DFT results

N on O's site in amorphous InGaZnO4 of low density (5.24 g/cm³), at an O site originally bonded to Ga at 1.81 Å, Ga at 1.86 Å, Zn at 2.00 Å by HSE06 (remark: a learned potential made the glass; not checked against measurements, and a related check on crystals missed; a single hole may be bound too weakly; one site in one model) -> E_CBM - E(0/-) 0.16 eV, E(0/-) - E_VBM 2.43 eV